First-principles data

GeMn₃ (space group #194) | DFT (PBEsol) | ΔEf: -0.09 eV atom⁻¹
LiNa₂S₃SbSe (space group #8) | r²SCAN+SOC | ΔEf: -0.92 eV atom⁻¹
CsVOCl4 (space group C2) | DFT (PBEsol) | ΔEf: -1.69 eV atom⁻¹
GaHf₄Zn (space group #97) | HSE06 hybrid DFT | ΔEf: -0.26 eV atom⁻¹
ordered Zr₂In₀.₅Al₀.₅ (space group #187) | r2SCAN meta-GGA | ΔEf: -0.37 eV atom⁻¹
GaRuY (space group #187) | PET-OMAD-S (machine-learned potential) | ΔEf: -0.45 eV atom⁻¹
Ir₂PtTi₃ (space group #123) | DFT-LDA | ΔEf: -0.91 eV atom⁻¹
Ba₂CoCu₂O₂Se₂ (space group #139) | rVV10 (remark: doubtful: it includes the strain energy of another functional's geometry) | ΔEf: -1.33 eV atom⁻¹
GaNY₃ (space group #221) | vdW-DF2 | ΔEf: -0.99 eV atom⁻¹
CGaHf₂ (space group #166) | HSE06 hybrid DFT (remark: doubtful: it includes the strain energy of another functional's geometry) | ΔEf: -0.84 eV atom⁻¹
Cu₆NbTi₂ (space group #191) | mBEEF | ΔEf: -0.11 eV atom⁻¹
Nb₂Pt₃ (space group #71) | DFT (PBEsol) | ΔEf: -0.69 eV atom⁻¹